Q: What does r²SCAN+rVV10 give for the removal of one surface atom as SiF(g) on silicon (100)-(2×1) with a single chlorine on each dimer atom, after 0.8 Cl per nm² are replaced by fluorine (1.18 nm² surface cell) (remark: not checked against measurements; an upper bound)?
A: The removal energy (at the easiest site found, with any ligands taken from the surface) is 6.18 eV.

Q: What does r²SCAN+rVV10 give for the removal of one surface atom as Al(g) on O/Al(111) with 7.3 O atoms nm⁻² adsorbed on the originally clean surface (0.83 nm² surface cell) (remark: not checked against measurements; an upper bound)?
A: The removal energy (at the easiest site found, with any ligands taken from the surface) is 4.84 eV.

Q: What does r²SCAN+rVV10 give for the removal of one surface atom as H2O(g) on initially clean α-Al2O3(0001) surface after adsorption of 5.1 HBr molecules per nm² (1.37 nm² surface cell) (remark: not checked against measurements; an upper bound)?
A: The removal energy (at the easiest site found, with any ligands taken from the surface) is 2.73 eV.

Task: estimate the HSE06//r²SCAN+rVV10 result for the removal of one surface atom as SiF(g) on initially bare Si0.5Ge0.5(100), with buckled dimers (p(2×2)), after adsorbing 0.8 HF per nm² (1.23 nm² surface cell) (remark: not checked against measurements; an upper bound; one random arrangement of the alloy).
Answer: removal energy (at the easiest site found, with any ligands taken from the surface) 5.50 eV